[MACE-MPA-0 (machine-learned potential)] NbW2SnS8 [P3m1], neutral W vacancy (site 2 of 2), 36-atom cell, μi = μi(pure element) (remark: doubtful: it includes the strain energy of another functional's geometry): formation energy E_f = 4.5 eV